DFT results

r2SCAN meta-GGA run on B₆Ba₂O₁₂Sr [R3̄c, No. 167] finished: Vzz at the Ba nucleus = 10.5 ×10²¹ V/m², η of the EFG at Ba = 0.00, abs(CQ) for Ba = 59.8 MHz, highest-frequency Ba NQR line = 29.9 MHz, Vzz at the Sr nucleus = -9.25 ×10²¹ V/m², η of the EFG at Sr = 0.00